We ran ωB97X-D3(BJ) on gaseous BMe2(SiMe3) (name: dimethyl(trimethylsilyl)borane) and found that its Hirshfeld atomic charge of B is 0.10 e, its Hirshfeld fragment charge per coordinated methyl group is -0.06 e and its trimethylsilyl ligand Hirshfeld charge is 0.01 e.
When Pd incorporated on the Al sublattice in Al3GaP4 (space group P-43m, cubic) (an ordered alloy) is calculated with DFT-HSE06 (remark: less sure for a partly filled d or f shell), the ε(+/0) − Ev is 0.46 eV, the donor ionization energy (+/0) is 1.84 eV, the acceptor ionization energy (0/−) is 1.06 eV, the Ec − ε(0/−) is 1.24 eV, the ε(−/2−) − Ev is 1.84 eV and the Ec − ε(−/2−) is 0.46 eV.
We ran r2SCAN+rVV10 on the band of the Si-O stretch of O bonded to La and Si (the lower in wavenumber of 2 such; one mode per cell) at the reacting site after the step La-O-H* + Hf(NMe2)4 → La-O-Hf(NMe2)3* + HNMe2 (earlier: LaCp3 binds at O-H and loses Cp as CpH, then H2O replaces the grafted group's Cp with OH, releasing CpH (twice)) on OH-terminated α-cristobalite SiO2(101) with 4.9 single Si-OH groups per nm² (1.6 nm² cell) (remark: such values missed their lab check in r2SCAN+rVV10; other bonds also changed, which the equation doesn't show; the product may have lower forms) and found that its harmonic vibrational wavenumber ν̃ is 996 1/cm and its harmonic wavenumber ν̃ of the deuterated analogue (D instead of H) is 995 1/cm.
When Si3H8 adsorbed on Co/Si-terminated CoSi(100) precovered with 1.3 iPr-amd per nm² (1.56 nm² cell, iPr-amd: N,N'-diisopropylacetamidinate) is calculated with rev-vdW-DF2 (remark: an adsorbate has partly split; an adsorbed state may be short-lived; it may split as it lands), the sum of net atomic Bader charges over the adsorbate is -0.19 e, the ΔWF on adsorption is 0.14 eV and the harmonic ν_max of the adsorbate is 2171 1/cm.
When a B interstitial in Al3InP4 (space group P-43m, cubic) (an ordered alloy) is calculated with DD-RSH-CAM (remark: a lower state may be missing; this method missed its lab check), the ε(3+/+) − Ev is 0.55 eV and the Ec − ε(3+/+) is 2.00 eV.
We ran DFT-r2SCAN on a N interstitial in niobium carbide (space group Fm-3m, cubic) (another low site, N takes a site of C and pushes that atom out, N next to 6 Nb and 1 C, host C displaced off the lattice sites, 0.21 Å from the nearest ideal C site) (remark: not checked against measurements) and found that its relative energy E_rel with respect to the site most favoured by r2SCAN (N with 1 neighbouring C, no zero-point correction) is 0.07 eV.
We ran r2SCAN with HSE06 band edges on Ir incorporated on the Sr sublattice in cubic strontium titanate (space group Pm-3m, cubic) (remark: spin-orbit coupling matters here, and is left out; less sure for a partly filled d or f shell; a charge may not be stable; the host's gap is unsure) and found that its ε(3+/2+) − Ev is 1.35 eV, its Ec − ε(3+/2+) is 1.98 eV, its ε(2+/+) − Ev is 1.51 eV and its Ec − ε(2+/+) is 1.82 eV.
When diamond (Fd-3m) with Si on 3.12% of the C sites (5.5×10²¹ cm⁻³) (periodic array of neutral dopants, at the undoped r2SCAN lattice, no spin-orbit coupling) is calculated with LAK on r2SCAN geometries (remark: not checked against measurements), the doping-induced valence band edge shift (aligned at the host cores) is 0.236 eV, the unfolded spectral weight of the valence band maximum is 91 %, the Si character of the VBM is 5.9 %, the doping-induced conduction band edge shift (aligned at the host cores) is -0.080 eV, the fraction of spectral weight preserved at the conduction band edge is 95 % and the CBM weight on Si is 8.7 %.
When three-reactant thermal ALD of platinum on the Pt(111) facet, with a Pt(CH3)2(CO)2 dose, then a CH3CH2I dose, then a H2 dose (doses: 10 Pa for 2 s then 100 Pa for 10 s then 100 Pa for 10 s, with 5 s purges) is calculated with a mean-field microkinetic model on r2SCAN+rVV10//rev-vdW-DF2 (worse than guessing on published processes) (remark: this model missed its lab check; the model has no sink for the precursor's carbon, so any that stays limits growth; no sign that the precursor is stable), the high-temperature end of the ALD window for a scan from 50 to 400 °C is 200 °C.
We ran HISS on Zn on Al's site next to interstitial H in alpha-Al2O3 (space group R-3c) (net spin 0 μB at charge 0 and 1 μB at charge -1, in a metastable form at charge 0) (remark: one charge is never the lowest (negative U); other motions may carry the capture; one vibration describes it poorly; from an extrapolated curve; such barriers missed their lab check, and real ones can be far lower) and found that its Marcus activation energy for hole capture by the defect in charge state -1 is 0.42 eV.
When an ordered monolayer of the sulfonic acid C4H10O3S (R-SO3H → RSO3* + H*, R = butyl, H* on a surface anion) on uncovered (0001) surface of the hexagonal phase of La2O3 (3.74 molecules per nm², 2 per cell) is calculated with optB88-vdW on rev-vdW-DF2 geometries (remark: this kind of calculation missed its lab check; such changes were mostly too negative; includes a rearrangement of the surface), the coating-induced vacuum level shift without band bending is -0.74 eV.
We ran DFT-r2SCAN on an O atom (bonded to 2 In and 2 Zn; 3.75 Å from the defect) at interstitial H (charge -1; as a hydroxyl; nearest metals Zn at 2.4 Å, Zn at 2.4 Å, In at 2.6 Å, In at 2.7 Å and Zn at 2.7 Å) in amorphous In-Zn oxide (In:Zn = 1:2) (remark: such values missed their lab check; a learned potential made the glass; it may ionize in a larger cell; metals trap two of the electrons, and in HSE06 such forms are almost never as stable as charge +1; includes a lasting rearrangement of the glass) and found that its ¹⁷O QCC (C_Q) is -1.52 MHz and its asymmetry parameter of the nuclear quadrupole interaction is 0.61.
We ran BEEF-vdW on rev-vdW-DF2 geometries on an ordered monolayer of the sulfonic acid C18H38O3S (R-SO3H → RSO3* + H*, R = octadecyl, H* on a surface anion) on pristine GaN(10-10) (4.06 molecules per nm², 2 per cell) (remark: not checked against measurements) and found that its ΔE_rxn per molecule (vs uncoated surface + gas, negative if favourable) is -4.24 eV.
We ran DD-r2SCAN on Fe incorporated on the Si sublattice in 4H-silicon carbide (on the hexagonal site of Si, net spin 3 μB at charge +1 and 4 μB at charge 0) (remark: the spin is unsure; such values missed their lab check) and found that its photon energy of vertical emission on electron capture at charge +1, if radiative is 2.59 eV, its vertical photoionization energy for electron emission from charge state 0 is 3.18 eV, its vertical emission energy for radiative hole capture at charge state 0 is 0.32 eV and its vertical absorption energy for exciting a valence band electron to the defect at charge +1 is 0.91 eV.
We ran HISS on V_O near the HfO2/GaAs(110) interface (4.2 Å into the amorphous HfO2 from interface 1, the upper (110) face of GaAs against HfO2, at a site bonded to 4 Hf, Fermi level at the VBM of GaAs, against O2 molecules) (remark: one site in one model; includes a wider rearrangement of the stack; not checked against measurements) and found that its E_f (q = 0) is 6.58 eV and its E_f (q = -1) is 8.19 eV.
When surface-bound CH3OH on (210)-oriented HfSi (silicon termination, axial lengths b < c < a) is calculated with detailed balance with unit sticking on r2SCAN+rVV10//rev-vdW-DF2 (remark: the same calculation in rev-vdW-DF2 missed its lab check on binding energies), the log10 k_des(200 °C) in s⁻¹ is 3.2, the log10 k_des(300 °C) in s⁻¹ is 5.4 and the log10 k_des(400 °C) in s⁻¹ is 6.9.
We ran DFT-r2SCAN on Ga incorporated on the W sublattice in ditungsten carbide (space group P-31m, trigonal) (remark: not checked against measurements) and found that its dissolution energy of Ga with elemental bulk Ga and W as reference states is 1.62 eV.
We ran r2SCAN+rVV10//rev-vdW-DF2 on the reaction HCOOH* → HCO* + OH* on Rh(111) precovered with 1.3 hfac per nm² (1.57 nm² cell, hfac: hexafluoroacetylacetonate) (remark: not checked against measurements; the slab's lower magnetic state isn't used) and found that its energy of reaction with all species adsorbed separately is -0.19 eV.
When an H atom (of a hydroxyl; nearest O at 1.015 and 1.53 Å; its O has Ga at 1.86 Å (which has 5 O), In at 2.11 Å (6 O)) at interstitial H (charge +1; as a hydroxyl; nearest metals Ga at 2.3 Å, In at 2.7 Å, In at 2.7 Å, In at 2.9 Å and In at 2.9 Å) in amorphous 3:1:2 indium-gallium-zinc oxide is calculated with HSE06 on r2SCAN geometries (remark: such values missed their lab check, which had only other elements; a learned potential made the glass; includes a lasting rearrangement of the glass), the nuclear quadrupole coupling constant C_Q of ²H is 0.158 MHz and the asymmetry parameter of the nuclear quadrupole interaction is 0.14.
We ran r2SCAN + T-matrix and Boltzmann transport on a F interstitial in monoclinic hafnium oxide (space group P2_1/c, monoclinic) (charge -1, no free-carrier scattering, 1e20 defects/cm³, averaged over directions) (remark: this method missed its lab check on dopants that give free carriers; the defect's scattering is probably a little low; the host's anharmonic force constants fit less well than usual) and found that its κL at 200 K is 15.1 W m-1 K-1, its κL at 400 K is 8.06 W m-1 K-1 and its κL at 600 K is 5.69 W m-1 K-1.
We ran RPBE on calcium oxide (space group Fm-3m, cubic) (in tension along [100], other stresses relaxed) and found that its true tensile stress σ at ε = 1% is 1.39 GPa, its true tensile stress σ at ε = 2.5% is 3.16 GPa, its true tensile stress σ at ε = 5% is 5.40 GPa and its true tensile stress σ at ε = 7.5% is 6.95 GPa.
We ran rev-vdW-DF2 on atomic H adsorbed on Al-terminated Al3Ti(110) precovered with 17.1 Al per nm² (1.4 nm² cell) and found that its sum of net atomic Bader charges over the adsorbate is -0.83 e, its ΔWF on adsorption is -0.05 eV and its harmonic ν_max of the adsorbate is 1048 1/cm.
We ran ωB97X-D3(BJ) on the gas-phase reaction SiH3F + H2 → SiH4 + HF and found that its d(Si–H) of the new bond in the first product is 1.48 Å, its Mayer bond order of the first product's new silicon–hydrogen bond is 0.96, its q_Hirshfeld(Si) in product 1 is 0.29 e, its H–F internuclear separation for the new bond in the second-listed product is 0.93 Å and its H–F Mayer bond order in the second product (new bond) is 0.97.
When a 3-atom Ta cluster on bare TaC(100) (lowest form found, unreacted with the surface) is calculated with RPBE (remark: the same calculation in r2SCAN+rVV10 missed its lab check; the intact adatom is only metastable; rests on an intact structure that is metastable against reacting with the surface), the per-atom dissociation energy of the supported cluster into isolated adatoms is 1.19 eV and the energy cost of splitting off one atom as an isolated adatom is 1.62 eV.
We ran optB88-vdW//rev-vdW-DF2 on Al(C2H5)3 adsorbed on Al-terminated Al3Ta(110) precovered with 17.2 Al per nm² (1.4 nm² cell) (remark: the same calculation in rev-vdW-DF2 missed its lab check on clean surfaces) and found that its ΔE_ads (negative for stable adsorption) is -1.07 eV.
We ran DFT-HSE06 on Zr on Li's site in ferroelectric LiNbO3 (space group R3c) (remark: less sure for a partly filled d or f shell; the host's gap is unsure) and found that its Ec − ε(3+/2+) is 0.76 eV.
When iodine atoms randomly occupying ruthenium lattice sites in ruthenium (space group P6_3/mmc, hexagonal) (6.2 per 100 lattice sites) is calculated with DFT-PBEsol, the ρ_calc is 12.4 g/cc and the ΔV/V0 vs. the defect-free crystal with equal site count (uncertainty ≥ 0.5 percentage points) is 3.6 %.
We ran DD-r2SCAN on C incorporated on the O sublattice complexed with Mg incorporated on the Hf sublattice in HZO (space group Pc, monoclinic) (an ordered alloy, in its lowest form at each charge) (remark: not checked against measurements) and found that its relaxation volume ΔV_rel of the +2 charge state, Fermi energy at the valence band edge is 4.0 Å³, its Ω_rel for q = +2 with EF at the conduction-band minimum is 8.4 Å³, its biaxial strain coefficient of the formation energy ((001) plane, tensile strain positive) in charge state +2, Fermi energy at the valence-band maximum is -65 meV/% and its dE^f/dε under [100] uniaxial tension, charge state +2, EF = EV is -25 meV/%.
When Pt on Hf's site in Hf (space group P63/mmc) is calculated with RPBE on r2SCAN geometries (remark: not checked against measurements), the solution energy of Pt relative to bulk Pt is -1.12 eV.
When the band of the antisymmetric B-H stretch of BH2 bonded to two Si (one mode per cell) at the reacting site after the step BH3(g) → BH2* + H* (at neighbouring atoms of two dimers in one row (bare Si and bare Si)) on otherwise H-terminated Si(001)-2×1 (2.4 nm² cell) is calculated with rev-vdW-DF2 (remark: the product may have lower forms), the harmonic vibrational wavenumber ν̃ is 2585 1/cm.
When substitutional N on an O site near the amorphous HfO2/amorphous In3GaZn2O8 interface (2.6 Å into the amorphous In3GaZn2O8 from interface 1, at a site bonded to 3 In + 1 Zn) is calculated with DFT-HSE06 (remark: one site in one model; the glass itself may hold the carrier; includes a wider rearrangement of the stack; not converged with the cell's size; its depth differs with its charge; this method missed its lab check), the thermodynamic transition level ε(+5/+4) relative to the valence band maximum of amorphous In3GaZn2O8 is 1.74 eV, the trap depth below the conduction band of amorphous In3GaZn2O8, +5/+4 transition is 0.53 eV, the thermodynamic transition level ε(+5/+4) relative to the valence band maximum of amorphous HfO2 is 2.05 eV, the trap depth below the conduction band of amorphous HfO2, +5/+4 transition is 3.50 eV, the thermodynamic transition level ε(+4/-1) relative to the valence band maximum of amorphous In3GaZn2O8 is 1.79 eV and the trap depth below the conduction band of amorphous In3GaZn2O8, +4/-1 transition is 0.48 eV.
We ran RPBE on r2SCAN geometries on Ir incorporated on the Ta sublattice in tantalum hemicarbide (space group P-3m1, trigonal) (rich limits set by the pure elements or spontaneous vacancies, ignoring other compounds) (remark: not checked against measurements) and found that its defect formation energy of dissolved Ir, Ta-rich chemical potentials, bulk Ir reference is 1.81 eV and its defect formation energy of dissolved Ir, C-rich chemical potentials, bulk Ir reference is 0.82 eV.